{"formula": "isolated slab with 6 metal-atom layers built from bulk P21/c Hf0.5Zr0.5O2 in the (001) orientation", "case": "layer-ordered Hf/Zr, (2×1) surface cell, no adsorbates, 1 Mg on Hf sites with 1 O vacancy per 53 Å² cell, dopants in the first cation layer on the face with the lower pre-doping vacuum level", "xc": "r2SCAN on r2SCAN+rVV10 geometries", "remark": "not checked against measurements", "Mg substitution energy, rocksalt MgO consumed and monoclinic HfO2 produced [eV per Mg]": -0.009, "dopant-induced change in the vacuum energy difference across the slab (surface with higher E_vac before doping minus the opposite surface) [eV]": 0.59}